DFT results

Q: What does GGA-PBEsol give for HfTi2Cr2N5 (space group R3m)?
A: The heat of formation is -1.34 eV/atom.

Q: What does DFT-LDA give for Mn3Ni (space group I4/mmm) (remark: doubtful: it includes the strain energy of another functional's geometry)?
A: The heat of formation is -0.01 eV/atom.

Q: What does RPA@PBEsol give for VNi7 (space group P-6m2, No. 187) (remark: doubtful: it includes the strain energy of another functional's geometry)?
A: The heat of formation is -0.05 eV/atom.

Task: estimate the MACE-MPA-0 (machine-learned potential) result for Fe2Au6Ag (space group C2/m, No. 12).
Answer: heat of formation 0.13 eV/atom